Calculations on a neutral S interstitial (S(i)) in Y6As5S [C2/m] (periodic cell with 36 atoms) with rMS-RPBEl yield a near-Fermi-level density of states (DOS, window half-width ≈ 0.4 eV) of 0.137 states/eV per atom.
Calculations on Ti3WO8 [P2/m] with WC yield a near-Fermi-level density of states (DOS, window half-width ≈ 0.4 eV) of 0.453 states/eV per atom.
Calculations on the (10-10) surface of CaZnGe [P-62m] (6.0 Å film) with DFT (r2SCAN) yield a near-Fermi-level density of states (DOS, window half-width ≈ 0.2 eV) of 0.696 states/eV per atom.
With DFT (PBEsol), we obtain for a neutral Zr vacancy (V(Zr)) in ZrMnLi2Se4 [P2/m] (periodic cell with 32 atoms) (remark: not the ground state) a near-Fermi-level density of states (DOS, window half-width ≈ 0.4 eV) of 0.269 states/eV per atom, a degree of spin polarisation around E_F of 73.62 %, a net magnetic moment of the simulation cell (spin only) of 16 Bohr magnetons and a max. atomic spin moment m_s of 3.713 Bohr magnetons.
Calculations on a (0001) slab of Al2Ga2Co3 [R-3m] (12.8 Å thick film) with DFT (LDA) yield an E_vac − E_F of 5.0 eV.
With DFT (LDA), we obtain for substitutional Bi on the Se site (Bi(Se)) (next to 4 Zn) in Zn3HgSe2Te2 [P3m1] (1-in-8 replacement) (remark: doubtful) a net magnetic moment of the simulation cell (spin only) of 0.020 Bohr magnetons and a max. atomic spin moment m_s of 0.004 Bohr magnetons.
Calculations on Zn4Se5O3 [P-43m] with mBEEF (remark: doubtful: the cell and its end members may not have kept one structure) yield a formation energy referenced to the Fm-3m phases of ZnO2 and ZnSe2 of 121.3 meV/atom.
With r²SCAN+SOC, we obtain for a neutral P vacancy (V(P)) (site 6 of 7) in Mo2Nb2Ta3P7 [P3m1] (periodic cell with 42 atoms) a near-Fermi-level density of states (DOS, window half-width ≈ 0.4 eV) of 0.417 states/eV per atom.
With DFT (PBEsol), we obtain for substitutional C on the N site (C(N)) (site 3 of 3) in Al2Ga4N5P [R3] (1-in-10 replacement) (remark: doubtful: the moment doesn't fit the electron count, so bands are partly filled on this k-mesh) a net magnetic moment of the simulation cell (spin only) of 0.747 Bohr magnetons and a max. atomic spin moment m_s of 0.149 Bohr magnetons.
With TM, we obtain for a neutral I vacancy in Ca2PbI6 [P-31m] (27-atom cell) a net magnetic moment of the simulation cell (spin only) of 0.999 Bohr magnetons and a max. atomic spin moment m_s of 0.253 Bohr magnetons.
Calculations on Al4TaSc [F-43m] with MS1 yield a near-Fermi-level density of states (DOS, window half-width ≈ 0.4 eV) of 0.282 states/eV per atom.
Calculations on substitutional Fe on the Cr site (Fe(Cr)) in Cr2WTa [Fm-3m] (1-in-16 replacement) with hybrid DFT (HSE06) (remark: doubtful: it includes the strain energy of another functional's geometry) yield an energy of substitution of -0.2 eV.
With DFT (PBEsol), we obtain for a neutral Mn vacancy (V(Mn)) in AgAu9Mn2 [P4/mmm] (vs. pure elements, 24 atoms/cell) (remark: not the ground state) an E_form of 0.3 eV.
With DFT (LDA), we obtain for Zr4AlAs [P4/mcc] a near-Fermi-level density of states (DOS, window half-width ≈ 0.4 eV) of 0.685 states/eV per atom.
With r²SCAN-L, we obtain for a neutral Pt-on-Hf antisite (Pt(Hf)) in Al3NiPt2Hf3 [P31m] (periodic cell with 27 atoms) a near-Fermi-level density of states (DOS, window half-width ≈ 0.4 eV) of 0.464 states/eV per atom.
With optB88-vdW, we obtain for a neutral S vacancy (V(S)) (next to 1 Bi and 2 Sb) in a sheet of Bi2Sb2S3Te3 (vs. pure elements, 20 atoms/cell) (remark: doubtful: it includes the strain energy of another functional's geometry) an E_form of 1.5 eV.
Calculations on a (110) slab of Ca2Ge3O8 [C2/m] (10.3 Å thick film) with DFT (PBEsol) yield a conduction band minimum below the vacuum level of 3.4 eV.
With DFT (r2SCAN), we obtain for Ti substituting for V in Sr3V2O8 [R-3m] (1 in 4) a net magnetic moment of the simulation cell (spin only) of 1 Bohr magnetons and a max. atomic spin moment m_s of 0.239 Bohr magnetons.
With rev-vdW-DF2, we obtain for Ti2Hf4Si3Ge [Cm] (remark: doubtful: it includes the strain energy of another functional's geometry) a formation energy referenced to the C2/m phases of Hf2TiSi2 and Hf2TiGe2 of 15.24 meV/atom.
Calculations on a neutral Mn vacancy (V(Mn)) in a sheet of MnMg2I6 (periodic cell with 36 atoms) with hybrid DFT (HSE06) yield an ionization energy of 6.8 eV.
With DFT (r2SCAN), we obtain for Al4HgZnPt10 [Immm] a ΔH_f of -0.7 eV atom⁻¹.
With hybrid DFT (HSE06), we obtain for Hg2Zn2SeTe2S [P1] (remark: doubtful: it includes the strain energy of another functional's geometry) a formation energy referenced to the Cm phases of Zn4SeTe2S and Hg4SeTe2S of 4.945 meV/atom.
With Stillinger-Weber (force field), we obtain for a (010) slab of ordered ZnS0.25Se0.75 [Cm] (9.8 Å thick film) a surface energy σ of 1.0 J m-2.
With rVV10, we obtain for the neutral Li interstitial (Li(i)) in silicon ditelluride [C2/c] (supercell size: 36 atoms, chemical potential limit: Te-rich) (remark: doubtful) an E_form of -1.4 eV.
Calculations on the (11-20) surface of SrZnBiH [P3m1] (9.0 Å film) with HSE12 yield a conduction band minimum below the vacuum level of 2.5 eV.
With hybrid DFT (HSE06), we obtain for Sr substituting for Ba (site 1 of 2) in BaTiO3 [C2221] (1 in 6) (remark: doubtful: it includes the strain energy of another functional's geometry) an energy of substitution of 0.1 eV.
Calculations on InAl5N3P3 [P3m1] with BLYP yield a near-Fermi-level density of states (DOS, window half-width ≈ 0.4 eV) of 0.093 states/eV per atom.
With DFT (r2SCAN), we obtain for Nb4IrPd3Si4 [Pm] a cell parameter a of 6.449 Å, a b-axis length of 3.773 Å and a lattice constant c of 7.393 Å.
With GW (G0W0 from r²SCAN), we obtain for a sheet of In2TeSe [P-3m1] (2 layers) a calculated direct band gap of 2.075 eV.
With DFT (r2SCAN), we obtain for a neutral S vacancy (V(S)) in Rh2PtS4 [I4_1/amd] (vs. pure elements, 28 atoms/cell) an E_form of 2.4 eV.
With vdW-DF-C09, we obtain for SnHf2 [I4/mmm] a near-Fermi-level density of states (DOS, window half-width ≈ 0.2 eV) of 0.509 states/eV per atom and an average electron speed at the Fermi level of 3.329 10⁵ m/s.
With DFT (PBEsol), we obtain for a neutral Te-on-Hg antisite (Te(Hg)) (next to 4 S) in Hg2Cd3S4Te [Imm2] (periodic cell with 30 atoms) a net magnetic moment of the simulation cell (spin only) of 1.996 Bohr magnetons and a max. atomic spin moment m_s of 0.610 Bohr magnetons.